Simulation summary

When cyclo[C(C)CCHCHCH]* ⟶ CHCHCHC(C)C* on NiSi(111) with mixed Ni/Si termination is calculated with harmonic transition-state theory on rev-vdW-DF2 (remark: this method missed its lab check on barriers; the surface itself rearranges), the log10 kf(200 °C) in s⁻¹ is -5.3, the log10 kf(300 °C) in s⁻¹ is -2.0 and the log10 kf(400 °C) in s⁻¹ is 0.3. When the adsorbed product of the step O-HfCl3* + H2O → O-HfCl2(OH)* + HCl (earlier: HfCl4 binds at O-H and loses Cl as HCl) on hydroxylated monoclinic ZrO2(-111), with 4.5 bridging OH per nm² (coverage 0.75 per nm²) is calculated with r2SCAN on r2SCAN+rVV10 geometries (remark: the product may have lower forms), the ΔE_vac relative to the adsorbate-free surface is 0.93 eV. When the gas-phase reaction Si(NEt2)(OMe)3 → Si(NHEt)(OMe)3 + C2H4 is calculated with r2SCAN-D4//PBE0-D3(BJ) (remark: not checked against measurements), the ΔH‡ (298 K), one step is 276.3 kJ mol⁻¹. We ran optB88-vdW//rev-vdW-DF2 on the surface reaction HCOO_ads → CO2_ads + H_ads on single-crystal Co(0001) (remark: the same calculation in rev-vdW-DF2 missed its lab check) and found that its forward barrier Ea,fwd, referenced to the adsorbed reactant is 1.00 eV. We ran binary-encounter-Bethe (BEB) theory on Hartree-Fock orbitals with an ωB97M-V threshold on gaseous AlMe2(Me-amd) (name: (N,N'-dimethylacetamidinato)dimethylaluminium) (remark: not checked against measurements) and found that its total electron ionization cross section at 10 eV is 0.392 Å², its total electron ionization cross section at 12 eV is 1.17 Å², its total electron ionization cross section at 15 eV is 3.09 Å², its total electron ionization cross section at 20 eV is 7.97 Å², its total electron ionization cross section at 30 eV is 15.3 Å² and its total electron ionization cross section at 50 eV is 21.4 Å². When the reaction HF(g) → HF(surface, split or whole) on pristine rutile TiO2(110) after adsorption of 5.2 HF/nm² (1.15 nm² cell) is calculated with HSE06//r2SCAN+rVV10 (remark: not checked against measurements; a rebuilt layer, which a real surface needn't reach; sensitive to the slab's thickness), the mean energy of reaction for building up this coverage from zero is -1.23 eV and the mean ΔE_rxn from 3.5 nm⁻² up to this coverage is -1.04 eV. When Sc4BCl6 (Pbam) (r2SCAN structure, axes c < a < b) is calculated with HSE06 + Boltzmann transport with a constant mean free path (remark: not checked against measurements), the three-axis average of the transverse orbital MR at a field-mean free path product of 100 T nm is 0.40 %, the three-axis average of the transverse orbital MR at a field-mean free path product of 1000 T nm is 28 %, the orbital Δρ/ρ (B ∥ I, three-axis average, Bℓ = 100 T nm) is 0.095 % and the orbital Δρ/ρ (B ∥ I, three-axis average, Bℓ = 1000 T nm) is 2.5 %. When a Si dangling bond (backed by two Si and one Ge, a centre of the Pb family) near the interface of SiO2 on pseudomorphic Si0.75Ge0.25(001) with the in-plane lattice constant of Si (0.9 Å into the Si0.75Ge0.25 from interface 1, total charge +1, reaction: Si-H + H on an anion → bare Si + H2) is calculated with DFT-HSE06 (remark: one path at one site in one model; an end point may not be fully relaxed; this method missed its lab check), the reverse barrier is 0.14 eV.